At the HSE06 level, Al$_{3}$Fe$_{4}$ (I4/mmm) (under uniaxial strain of +1.5% in the [001] direction) shows an average DOS within approximately ±0.2 eV of the Fermi level of 0.263 states/eV per atom, an electron spin polarization in an energy window around E$_{F}$ of -19.09 %, a largest on-site spin moment of 3.017 μB, a strain energy E$_{s}$ of 1.212 meV/atom and a uniaxial stress σ (positive in tension) of 1.658 GPa. At the MACE-MPA-0 (machine-learned potential) level, GaAlSrB$_{2}$O$_{7}$ (R3) ((0001)-plane biaxial strain: -1.5%) shows a lowest optical phonon frequency at Γ (imaginary shown as negative) of 16.45 cm^-1.